r²SCAN+rVV10 predicts that monoclinic CsRb2BAs2 (C2/c) has a valence-band hole effective mass at an angle of 16° to a of 1.2 m₀, a hole effective mass at 16° from the c* axis of 1.8 m₀ and a hole effective mass along b of 3.4 m₀. DFT-r2SCAN gives cubic HfCo4Ag (F-43m) a density of states at the Fermi energy of 1.01 per eV per atom. DFT-r2SCAN predicts that tetragonal Sr5Pt2Au (I4/mcm) has a spectral width of the hyperbolic regime of 0.00 eV and a mean imaginary part of the interband dielectric function from 800 to 2500 nm of 26. r²SCAN+rVV10 gives CdZnSe2 (Pmn21) a hole effective mass along a of 0.29 m₀, a hole effective mass along b of 1.7 m₀ and an effective mass of holes in the c direction of 1.7 m₀. r²SCAN+U+rVV10 predicts that monoclinic MnTeCl6 (C2/m) has a nearest-neighbour bond length d(Mn–Cl) of 2.56 Å and a nearest-neighbour bond length d(Te–Cl) of 2.56 Å. DFT-r2SCAN predicts that Y2CuSn4 (Amm2) has a (ρλ)_max (worst transport axis) of 52.0 ×10⁻¹⁶ Ω m². DFT-HSE06 predicts that PtSnSe (P213) has a calculated energy gap of 0.8 eV. r²SCAN+rVV10 predicts that orthorhombic CsCe2CuSeS3 (Cmcm) has a mean Cs Bader volume of 35.0 Å3, a mean Ce Bader volume of 20.7 Å3, a mean Cu Bader volume of 14.2 Å3, a mean Se Bader volume of 39.2 Å3 and a mean S Bader volume of 28.8 Å3. DFT-HSE06 predicts that Ba2YCo2F11 (P32) has a calculated energy gap of 5.0 eV. DFT-r2SCAN predicts that V2WMo2 (R-3m) has a K0 of 252 GPa. DFT-r2SCAN gives tetragonal La2VZnN (P4/mmm) a (ρλ)_max (worst transport axis) of 26.5 ×10⁻¹⁶ Ω m². DFT-r2SCAN gives BaAgAu2Ga2 (P-3m1) a 400–700 nm absorption cross section per volume of a sphere in water in the small-particle limit of 20 μm²/μm³ and a 700–1350 nm absorption cross section per volume of a sphere in water in the small-particle limit of 3.6 μm²/μm³. DFT-r2SCAN gives CaCu2F11 (I4/mcm) an effective hole mass parallel to the ab plane of 2.5 m₀ and an effective mass of holes in the c direction of 38 m₀. r²SCAN+rVV10 predicts that trigonal Rb3KLi2Bi2 (P3m1) has an electron density-of-states effective mass of 0.13 m₀, an effective density of states at the conduction band edge at 300 K of 1.2e+18 cm^-3, a gap to the next-higher conduction band of 1.86 eV, a hole effective mass of 1.4 m₀, a mdh* of 2.3 m₀ and a 300 K effective density of valence-band states NV of 8.7e+19 cm^-3. DFT-r2SCAN gives orthorhombic Ni2Ge3 (Pnma) a plasma energy ħω_p of 3.90 eV, a r.m.s. Fermi speed of 6.42 ×10⁵ m/s, an electrical resistivity times electron MFP of 21.5 ×10⁻¹⁶ Ω m², a smallest intraband plasma frequency of 1.91 eV, a max. plasma freq. of 5.04 eV and a ρλ product along the best axis of 12.6 ×10⁻¹⁶ Ω m². DFT-r2SCAN predicts that monoclinic BaAgF4 (C2/c) has an E_f of -2.7 eV atom⁻¹.